| Crystal | Space group | Case | Theory | Remark | Result | measured |
|---|---|---|---|---|---|---|
| AgAlTe2 | Pmn21 | (110) surface, 7.9 Å film | HSE06 hybrid DFT | - | theoretical energy gap 2.21 eV | bulk AgAlTe2 (I-42d): band gap = 2.27 eV |
| Ti2CoNi2Si4 (titanium cobalt nickel silicide) | P3m1, no. 156 | (11-20) surface, 5.8 Å thick film | SevenNet-0 (machine-learned potential) | - | surface energy 1.47 J m⁻² | - |
| LaCu2SnSb | P4/nmm | (110) surface, 6.6 Å film | r2SCAN meta-GGA | doubtful: the cells may differ in a second way, such as a distortion that only some of them made, so their differences needn't come from the stated change | electron work function 4.11 eV | - |
| Sr5Ta3SbO15 | P3m1, no. 156 | - | HSE06 hybrid DFT | doubtful: the cell and its end members may not have kept one structure | mixing enthalpy with respect to P-3m1 Sr5Ta4O15 and P-3m1 Sr5Sb4O15 -1.071 meV/atom | - |
| ZrRhAs (zirconium rhodium arsenide) | F-43m, no. 216 | (110) surface, 4.3 Å thick film | PET-OMat-S (machine-learned potential) | - | surface energy 1.50 J m⁻² | - |
| CaPt3Al2 intermetallic | P6/mmm, no. 191 | neutral vacant platinum site (VPt), 36-atom host supercell, chemical potentials taken from the elemental phases | r2SCAN meta-GGA | - | E_form 2.56 eV | - |
| Y2Pd4Ga3Ge (yttrium palladium gallium germanide) | P-4m2, no. 115 | - | r2SCAN meta-GGA | - | a-axis lattice constant 4.158 Å; c-axis lattice parameter 10.57 Å | - |
| Ba2MgH6 (barium magnesium hydride) | Fm-3m, no. 225 | antimony-on-magnesium substitution (SbMg), 1/8 substitution | r2SCAN meta-GGA | - | net spin magnetisation per cell 1 μ_B; maximum local spin moment 0.071 μ_B | - |